Simulation summary

Q: What does derived from first-order quasi-harmonic phonons in HSE06 (with r2SCAN's k-mesh correction) give for BaY4Si5O17 in P21/m?
A: The mismatch between 5 × 10⁻⁶/K and the mean linear thermal expansion from 300 to 1000 K by HSE06 is 0.8 10⁻⁶/K.

Task: estimate the derived from first-order quasi-harmonic phonons in HSE06 (with r2SCAN's k-mesh correction) result for β-Y2Si2O7 in C2/m.
Answer: mismatch between 5 × 10⁻⁶/K and the mean linear thermal expansion from 300 to 1000 K by HSE06 1.7 10⁻⁶/K